DFT results

| Crystal | Symmetry | Case | Theory | Remark | Result | observed |
|---|---|---|---|---|---|---|
| orthorhombic Sb3AsS6 | Pmc21, orthorhombic | (010) surface | HSE06, as a correction to r²SCAN+rVV10 | a learned potential puts a cut that couldn't be used 0.07 J/m² lower | IP_HSE06 6.71 eV; EA (HSE06) 5.27 eV | - |
| monoclinic magnesium mercury telluride (MgHg2Te3) | Cc, monoclinic | (010) surface | HSE06, as a correction to r²SCAN+rVV10 | - | IP_HSE06 5.57 eV; HSE06 electron affinity of the most stable surface 4.38 eV | - |
| orthorhombic GeAsSe | Pnna, orthorhombic | (001) surface | HSE06, as a correction to r²SCAN+rVV10 | - | IP_HSE06 5.89 eV; HSE06 electron affinity of the most stable surface 3.91 eV | - |
| ZnMnGeO4 | Pnma | (100) surface | HSE06, as a correction to r²SCAN+U+rVV10 | about 1.2 eV more on a face of like energy | IP_HSE06 5.16 eV; HSE06 electron affinity of the most stable surface 2.41 eV | - |
| orthorhombic BeSiN2 | Pna21, orthorhombic | (010) surface | HSE06, as a correction to r²SCAN+rVV10 | - | IP_HSE06 7.57 eV; HSE06 electron affinity of the most stable surface 1.07 eV | - |
| monoclinic calcium titanium oxide (Ca2Ti3O8) | C2/m, monoclinic | (100) surface, atoms: as cut, against: water | HSE06, as a correction to r²SCAN+rVV10 | - | IP_HSE06 2.60 eV; EA (HSE06) -1.83 eV | - |
| rhombohedral rubidium cadmium phosphide (Rb4CdP2) | R-3m, rhombohedral | (0001) surface | HSE06, as a correction to r²SCAN+rVV10 | - | IP_HSE06 2.62 eV; HSE06 electron affinity of the most stable surface 1.29 eV | - |
| chalcopyrite CdSiP2 | - | (110) surface | HSE06, as a correction to r²SCAN+rVV10 | - | IP_HSE06 5.81 eV; EA (HSE06) 3.83 eV | - |
| KNdCdTe3 | Cmcm | (010) surface | HSE06, as a correction to r²SCAN+rVV10 | 4f levels left out | IP_HSE06 3.95 eV; EA (HSE06) 2.06 eV | - |
| MgHg4Te5 | I-4m2 | (100) surface, against: water | HSE06, as a correction to r²SCAN+rVV10 | - | IP_HSE06 5.32 eV; EA (HSE06) 4.73 eV | - |
| chalcopyrite AgGaSe2 | I-42d, tetragonal | (110) surface, atoms: as cut, against: water | HSE06, as a correction to r²SCAN+rVV10 | - | IP_HSE06 5.61 eV; EA (HSE06) 4.18 eV | - |
| monoclinic iron niobium oxide (FeNbO4) | C2/m, monoclinic | (001) surface | HSE06, as a correction to r²SCAN+rVV10 | - | IP_HSE06 7.67 eV; HSE06 electron affinity of the most stable surface 4.00 eV | - |
| orthorhombic Tb(SeO3)Cl | Pnma, orthorhombic | (010) surface, against: GaN | HSE06, as a correction to r²SCAN+rVV10 | 4f levels left out | IP_HSE06 8.30 eV; EA (HSE06) 2.32 eV | - |
| MgHg3S4 | P-43m | (100) surface | HSE06, as a correction to r²SCAN+rVV10 | - | IP_HSE06 6.25 eV; EA (HSE06) 4.88 eV | - |
| orthorhombic GeSeS | I212121, orthorhombic | (100) surface | HSE06, as a correction to r²SCAN+rVV10 | - | IP_HSE06 6.70 eV; HSE06 electron affinity of the most stable surface 3.99 eV | - |
| cubic GaAs | - | (110) surface | HSE06, as a correction to r²SCAN | - | IP_HSE06 5.29 eV; EA (HSE06) 3.95 eV | ionisation energy 5.4 eV (single crystal, (110) face, cleaved surface, photoelectric yield spectra), electron affinity 4.07 eV (single crystal, (110) face, photoelectric threshold minus gap) |